We ran DFT-PBE on AlSc2N3 (space group I4/mmm) (remark: doubtful: it includes the strain energy of another functional's geometry) and found that its formation energy is -1.58 eV/atom.
When PdCoSbAs (space group Pmm2) is calculated with DFT-PBEsol, the formation energy is -0.28 eV/atom.
We ran DFT (LDA) on CsRbSn2Br6 (space group P4/mmm) (1 + 1 superlattice) and found that its formation energy is -1.46 eV/atom.
We ran PET-OMAD-S (machine-learned potential) on ordered Ta0.5Nb0.5As0.5P0.5 (space group Imm2) and found that its formation energy is -0.86 eV/atom.
When InAl2As2P (space group P3m1) is calculated with DFT-PBEsol, the formation energy is -0.37 eV/atom.
We ran DFT-r2SCAN on SnPdCu2 (space group Pmn2_1) (remark: doubtful: it includes the strain energy of another functional's geometry) and found that its formation energy is -0.19 eV/atom.
We ran SevenNet-0 (machine-learned potential) on TaSbNb2C2S2 (space group Pmn2_1) (2 + 2 superlattice) and found that its formation energy is -0.21 eV/atom.
We ran DFT-PBE on ordered NiSe0.5S0.5 (space group P-3m1) (2 + 2 superlattice) and found that its formation energy is -0.24 eV/atom.
We ran DFT-PBEsol on PdNiCo2GeSi3 (space group Pm) (2 + 2 superlattice) and found that its formation energy is -0.56 eV/atom.
We ran AM05 on ordered In0.5Ga0.5Sb (space group C222) (remark: doubtful: it includes the strain energy of another functional's geometry) and found that its formation energy is 0.01 eV/atom.
When ordered Hf0.5Zr0.5Sn0.5Si0.5O4 (space group I-4m2) (1 + 1 superlattice) is calculated with MACE-MPA-0 (machine-learned potential), the formation energy is -2.86 eV/atom.
We ran SevenNet-l3i5+D3(BJ) (machine-learned potential) on a two-dimensional structure of BiSbSe3 and found that its formation energy is -0.27 eV/atom.
When ordered Hf0.5Zr0.5STe0.5Se0.5 (space group P3m1) (2 + 2 superlattice) is calculated with optB88-vdW (remark: doubtful: it includes the strain energy of another functional's geometry), the formation energy is -1.46 eV/atom.
When Ti2AlN (space group P63/mmc) is calculated with PET-MAD-S 1.6 (machine-learned potential), the formation energy is -1.31 eV/atom.
When NbN (space group I4_1md) is calculated with MACE-MPA-0 (machine-learned potential), the formation energy is -0.99 eV/atom. Experiment gives NbN (hexagonal) a formation enthalpy of -56.8 kcal/mol.
We ran DFT-PBEsol on CsCl-type CsI and found that its formation energy is -1.72 eV/atom. In experiments on CsI (Pm-3m), the formation enthalpy is -346.6 kJ/mol (B2, 298.15 K).